DFT results

HSE12s gives ordered Mo$_{0.25}$W$_{0.75}$Te$_{2}$ (space group Cm) a density of states within about 0.4 eV of the Fermi level of 0.165 states/eV per atom. DFT-LDA predicts that Bi$_{2}$MgSn (space group P4/mmm) (using the CdSnBi$_{2}$ cell parameters) (remark: doubtful) has a density of states within about 0.2 eV of the Fermi level of 0.541 states/eV per atom and a mean Fermi velocity of 7.367 10⁵ m/s.